## luzonite-type Ga0.75Al0.25As, Mo on the Ga site (Mo(Ga)), an ordered alloy
r²SCAN results
remark: this charge state isn't settled
Mo–As nearest-neighbour bond length for charge 0: 2.47 angstrom
magnitude of the Mo displacement from its lattice site for defect charge 0: 0.01 angstrom

## Ga7AlAs8 (space group F-43m), Mo on Ga's site, an ordered alloy, on the 4a site with 4 As neighbours at a mean 2.46 Å
HSE06 results
Mo–As nearest-neighbour bond length for charge +1: 2.46 angstrom
magnitude of the Mo displacement from its lattice site for defect charge +1: 0.07 angstrom
Mo–As nearest-neighbour bond length for charge 0: 2.48 angstrom
magnitude of the Mo displacement from its lattice site for defect charge 0: 0.06 angstrom
Mo–As nearest-neighbour bond length for charge -1: 2.42 angstrom
magnitude of the Mo displacement from its lattice site for defect charge -1: 0.02 angstrom